First-principles data

* monoclinic hafnia [P2₁/c], Al at the Hf position neighboring Lu at the Hf position, charge -1, spin 1/2, about C1 symmetry, nucleus: Hf with 7 O at 2.03 to 2.28 Å, 3.72 Å from the atom with the most spin: PBEsol on HSE06 geometries (remark: this charge is never the stable one; the isotropic part lacks core polarization) isotropic ¹⁷⁷Hf hyperfine coupling a -5.00 MHz, axial ¹⁷⁷Hf hyperfine coupling b (A∥ = a + 2b) 1.09 MHz